First-principles data

We ran RPBE + harmonic transition-state theory on rescaled rev-vdW-DF2 geometries and vibrations on near-surface outward diffusion of atomic S in the Si-terminated IrSi(011) slab (b < a < c convention, S at 1.3 atoms/nm², hopping from its ground-state site 2.15 to 4.3 Å deep to that within 2.15 Å) (remark: not checked against measurements; a whole plane shifted sideways, so it may depend on the slab's size) and found that its log10 of the rate constant in s⁻¹ (200 °C) is -1.6, its log10 of the rate constant in s⁻¹ (300 °C) is 1.0 and its log10 of the rate constant in s⁻¹ (400 °C) is 2.9.
When N migration toward the interior of molybdenum at its stepped (321) surface (most weakly bound N adatom at a coverage of 5.4 atoms/nm² (3 per cell), the rest remaining adsorbed, from its most stable surface site to its most stable subsurface site within 2.15 Å of the surface) is calculated with BEEF-vdW + harmonic transition-state theory on rescaled rev-vdW-DF2 geometries and vibrations (remark: not checked against measurements; a whole plane shifted sideways, so it may depend on the slab's size; the highest saddle may be that of a move along the surface; the saddle leads to a state with another adatom moved), the log10 of the rate constant in s⁻¹ (200 °C) is -6.0, the log10 of the rate constant in s⁻¹ (300 °C) is -2.7 and the log10 of the rate constant in s⁻¹ (400 °C) is -0.4.
We ran transition-state theory on r2SCAN+rVV10 on the reaction Zr-O + NH3 → Zr-NH2 + H-O of one molecule with one Zr-O bond in Zr2Al2O7 in non-crystalline form (one selected 2.03 Å bond with a low TS and a low product, the attacked Zr bonded to 7 O, the leaving O bonded to 1 Al and 2 Zr at 104° and 129° to the bond) (remark: not checked against measurements; a learned potential made the glass; other bonds change too; may be several orders of magnitude too high; the search is unsure in glasses with a metal; includes the molecule's move from another atom, where it may react more easily; the attacked bond doesn't fully break; no tunnelling or back reaction) and found that its log10 of the rate constant in s⁻¹ (once the molecule is beside the bond, 25 °C) is -8.9.
When nitrogen outdiffusion at the tungsten (100) surface (1.2 N atoms/nm², from the most stable subsurface site within 2.15 Å of the surface to the most stable surface site) is calculated with r2SCAN+rVV10 + harmonic transition-state theory on rescaled rev-vdW-DF2 geometries and vibrations (remark: the same calculation in rev-vdW-DF2 missed its lab check), the log10 of the rate constant in s⁻¹ (200 °C) is -10.7, the log10 of the rate constant in s⁻¹ (300 °C) is -6.6 and the log10 of the rate constant in s⁻¹ (400 °C) is -3.7.
When the reaction Si-O + HF → Si-F + H-O of one molecule with one Si-O bond in amorphous CaMgSi2O6 (at one 1.62 Å bond picked for a low transition state, with the attacked Si bonded to 4 O, and the leaving O to 1 Si and 2 Mg at angles of 110° and 120° to the bond) is calculated with transition-state theory on r2SCAN+rVV10 (remark: not checked against measurements; a learned potential made the glass; other bonds change too; the search is unsure in glasses with a metal; the highest of 2 saddles; includes the molecule's move from another atom, where it may react more easily; the attacked bond doesn't fully break; no tunnelling or back reaction), the log10 of the rate constant in s⁻¹ (once the molecule is beside the bond, 400 °C) is 12.5 and the log10 of the rate constant in s⁻¹ (once the molecule is beside the bond, 900 °C) is 12.9.
When outward diffusion of S at the stepped Ir(211) surface (1.4 S atoms/nm², from its most stable site up to 2.15 Å deep to that on the surface) is calculated with RPBE + harmonic transition-state theory on rescaled rev-vdW-DF2 geometries and vibrations (remark: not checked against measurements; a host atom moved far off its site; the saddle leads to a state with a displaced host atom), the log10 of the rate constant in s⁻¹ (200 °C) is 11.6, the log10 of the rate constant in s⁻¹ (300 °C) is 11.9 and the log10 of the rate constant in s⁻¹ (400 °C) is 12.1.
When hydrogen in-diffusion at the Al-terminated (001) surface of θ-CuAl2 (1.4 hydrogen atoms nm⁻², shallow (≤ 2.15 Å) to deeper (2.15–5 Å) subsurface site, each the most stable in its range, no quantum tunneling) is calculated with rev-vdW-DF2 + harmonic transition-state theory (remark: not checked against measurements), the log10 of the rate constant in s⁻¹ (200 °C) is 10.8, the log10 of the rate constant in s⁻¹ (300 °C) is 11.3 and the log10 of the rate constant in s⁻¹ (400 °C) is 11.6.
When inward diffusion of O at the Ru(0001) surface (the most weakly bound atom of an adsorbed layer of 15.7 O atoms/nm² (9 per cell), with the others left on the surface, from its most stable site up to 2.15 Å deep to that 2.15 to 4.3 Å deep) is calculated with RPBE + harmonic transition-state theory on rescaled rev-vdW-DF2 geometries and vibrations (remark: not checked against measurements), the log10 of the rate constant in s⁻¹ (200 °C) is -3.3, the log10 of the rate constant in s⁻¹ (300 °C) is -0.4 and the log10 of the rate constant in s⁻¹ (400 °C) is 1.6.
We ran transition-state theory on r2SCAN+rVV10 on the reaction Se-Se + HCl → Se-Cl + H-Se of one molecule with one Se-Se bond in As2Se3 in non-crystalline form (scissile homonuclear Se–Se bond of 2.36 Å, picked for low TS energy, attacked Se bound to 1 Se and 1 As, leaving Se bound to 1 Se and 1 As at an angle of 99° to the bond) (remark: not checked against measurements; a learned potential made the glass; other bonds change too; may be several orders of magnitude too high; the highest of 2 saddles; rough, as the saddle's unstable mode wasn't resolved; a higher saddle may lie on the way; no tunnelling or back reaction) and found that its log10 of the rate constant in s⁻¹ (once the molecule is beside the bond, 25 °C) is 0.3 and its log10 of the rate per bond in s⁻¹ (in equilibrium with the gas at 1 bar, 25 °C) is -10.9.
We ran r2SCAN+rVV10 + harmonic transition-state theory on rescaled rev-vdW-DF2 geometries and vibrations on H in-diffusion at Si-terminated TaSi2(10-12) (adsorbed hydrogen at 9.8 atoms/nm² (10 per cell), the least strongly bound atom entering from its preferred surface site to the preferred site 0–2.15 Å deep, co-adsorbates left on the surface, classical over-barrier hopping without tunneling) (remark: not checked against measurements; metastable, as a structure with another adatom moved lies lower) and found that its log10 of the rate constant in s⁻¹ (200 °C) is -0.5, its log10 of the rate constant in s⁻¹ (300 °C) is 1.9 and its log10 of the rate constant in s⁻¹ (400 °C) is 3.6.
We ran rev-vdW-DF2 + harmonic transition-state theory on phosphorus outdiffusion at the rhodium (111) surface (phosphorus at 1.8 atoms/nm², subsurface-to-surface, from the lowest-energy site 2.15–4.3 Å deep to the lowest-energy surface site) (remark: not checked against measurements; the saddle leads to a state with a displaced host atom) and found that its log10 of the rate constant in s⁻¹ (200 °C) is 4.8, its log10 of the rate constant in s⁻¹ (300 °C) is 6.3 and its log10 of the rate constant in s⁻¹ (400 °C) is 7.3.
When inward migration of atomic chlorine at the (0001) surface of titanium (Cl coverage 1.9 atoms/nm², from the most stable surface site to the most stable subsurface site up to 2.15 Å deep) is calculated with BEEF-vdW + harmonic transition-state theory on rescaled rev-vdW-DF2 geometries and vibrations (remark: not checked against measurements; magnetic, but relaxed without spin), the log10 of the rate constant in s⁻¹ (200 °C) is -24.9, the log10 of the rate constant in s⁻¹ (300 °C) is -18.5 and the log10 of the rate constant in s⁻¹ (400 °C) is -13.9.